PBEsol gives Bi2AlSe4 (Pbam) an atomic volume of 25.2 Å³ per atom.